Calculated properties

La2CuSnO6 (P21/c) by r2SCAN => magnetization M 0.00 μB per atom
LiYMo3O8 (P3m1) by r2SCAN+U => maximum atomic magnetic moment μ_max 1.09 μ_B, magnetic polarization J 0.00 T, FM stabilisation energy against the most favourable competing order -48 meV per magnetic atom
NaV2F6 (P-31c) by r2SCAN+U => D_calc 3.68 g/cm³, energy relative to the most stable decomposition products 19 meV atom⁻¹
HfCo5 (P6/mmm) by r2SCAN => maximum atomic magnetic moment μ_max 1.83 μ_B, magnetic polarization J 1.14 T, absolute value of the spin polarization at E_F 61 %, FM stabilisation energy against the most favourable competing order 119 meV per magnetic atom
RbYTe2 (R-3m) by HSE06 => mean atomic volume 37.6 A^3/atom
Sr2CuWO6 (I4/m) by a test of r2SCAN's magnetic order (no splitting calculated) => mean AM spin splitting at the HSE06 level 0.000 eV
FeAlO2(OH)2 (Pm) by r2SCAN => maximum atomic magnetic moment μ_max 3.83 μ_B, magnetic polarization J 0.00 T, FM stabilisation energy against the most favourable competing order -42 meV per magnetic atom
Sc2PtSn2 (Immm) by r2SCAN => enthalpy of formation -0.66 eV/atom
TlBiOF2 (Pm) by r2SCAN => magnetization M 0.00 μB per atom
Mg(IO3)(IO4) (Pmn21) by r2SCAN => magnetization M 0.00 μB per atom
vacancy-ordered double perovskite cesium hexabromopalladate(IV) by r2SCAN+rVV10 => magnetization M 0.00 μB per atom
K2Cu2Te5 (Cmcm) by HSE06 => theoretical bandgap energy 0.37 eV
CeU4N5 (R-3m) by r2SCAN => mean atomic volume 15.0 A^3/atom
CePt4Be4 (P42/nmc) by r2SCAN (remark: the magnetic order is undecided) => magnetization M 0.00 μB per atom
K4TeO5 (I4) by HSE06 => theoretical bandgap energy 3.57 eV
Cs2RbAlBr6 (I4/m) by r2SCAN+rVV10 => D_calc 3.93 g/cm³, crystal binding energy relative to isolated atoms 3.24 eV/atom